crystal & system & functional & remark & C_Q (e²qQ/h) of ¹¹⁵In [MHz] \\
\hline
InGaZnO$_{4}$ (amorphous, low density, 4.75 g/cm³) & In atom (bonded to 5 O at 2.09 to 2.18 Å), pristine, quenched model 6 & r²SCAN with semicore states & such values missed their lab check, which had only other elements; a learned potential made the glass & 138 \\